formula & space group & method & theoretical minimum direct band gap [eV] \\
\hline
tetragonal Zr2Ba3O7 & I4/mmm & HSE06 hybrid DFT & 4.86 \\